Calculated properties

formula, case, theory, remark, result
"hydroxylated m-HfO2(-111) (2.3 nm⁻² terminal OH, 2.3 nm⁻² bridging OH) with 1.5 nm⁻² adsorbed HCl", surface unit cell of 1.31 nm², r2SCAN+rVV10, -, "initial mean Bader charge of surface O later bonded to 1 added H -1.25 e; mean Bader charge of surface O bonded to 1 added H, after modification -1.24 e"
N on O's site in amorphous InGaZnO4, "mean over sites, Fermi level at the conduction band minimum, against ½N2 and ½O2", DFT-HSE06, "a learned potential made the glass; not checked against measurements, and a related check on crystals missed", energy required to form the defect in charge state +1 5.73 eV; energy required to form the defect in charge state -1 3.87 eV
Ti substituting for Rh at the Σ3 (111)[1-10] symmetric tilt grain boundary in CsCl-type RhAl, one solute atom per 0.61 nm², DFT-PBEsol, not checked against measurements, "ΔE_seg for the lowest-energy segregation site, bulk RhAl substitutional reference (negative = attractive) -1.17 eV"
the gas-phase dissociative electron attachment e⁻ + CH3CO → CH2=C=O⁻ + H, parent molecule: acetyl radical, CCSD(T)//ωB97X-D3(BJ), not checked against measurements, 0 K thermochemical threshold energy 2.12 eV